First-principles data

crystal; symmetry; system; theory; result
Hg4SiGe3; R3m; on the lattice of Sn4SiGe3; r2SCAN; density of states within about 0.2 eV of the Fermi energy 0.337 states/eV per atom
Au2InGaTe4; I-42m; -; r2SCAN; density of states within about 0.2 eV of the Fermi energy 0.040 states/eV per atom
monoclinic C5H13Cl3N2Zn; P21, No. 4; at 2 GPa; r²SCAN+D3(BJ); me* 1.26 m_0
cubic Pd5Sr; F-43m, No. 216; -; r2SCAN; incompressibility 118 GPa
trigonal Zn2CdMgTe4; P3m1, No. 156; -; TASK; me* 0.18 m_0
orthorhombic NiPt4Fe5; Pmmm, No. 47; +3.6% biaxial strain in the (001) plane; MACE-MPA-0 (machine-learned potential); "strain energy per atom 36.94 meV atom⁻¹; half-trace of the in-plane stress tensor (compression negative) 11.94 GPa"
cubic Os3Nb; Pm-3m, No. 221; -; PBEsol; incompressibility 359 GPa
tetragonal Al6VTa; P4/mmm, No. 123; -; r2SCAN; density of states within about 0.4 eV of the Fermi energy 0.194 states/eV per atom
rutile-type SiO2; -; -; MACE-MPA-0 (machine-learned potential); total-energy difference E − E_C2/m -28.58 meV atom⁻¹
tetragonal BiCu3Se4; I-42m, No. 121; -; vdW-DF-cx; density of states within about 0.2 eV of the Fermi energy 0.608 states/eV per atom
monoclinic TiSSe; Cc, No. 9; -; HSE06; calculated E_gap 2.0 eV
tetragonal XeF2; I4/mmm, No. 139; at 8 GPa; rVV10; V/N 17 Å^3/atom